Co₂B(211) (space group I4/mcm)
functional: r2SCAN meta-GGA
work function: 4.95 eV

NdMg₄Ga₂(221) (space group P4₂/mnm)
functional: r2SCAN meta-GGA
work function: 3.68 eV

Zr₄Al₂S(31-1) (space group C2/m)
functional: r2SCAN meta-GGA
work function: 3.94 eV

LiTi₃O₆(110) (space group C2/m)
functional: r2SCAN meta-GGA
work function: 3.67 eV

LiBa3Os2O9 (space group P63/mmc), (10-10) surface
functional: r2SCAN meta-GGA
work function: 3.21 eV

Sc₄SbTe₄(31-2) (space group C2/m)
functional: r²SCAN+rVV10
work function: 4.01 eV

BaCu₄As₃(103) (space group P4/mmm)
functional: r2SCAN meta-GGA
work function: 3.76 eV

Mg₂Pd₃In(21-31) (space group R-3m)
functional: r2SCAN meta-GGA
work function: 3.79 eV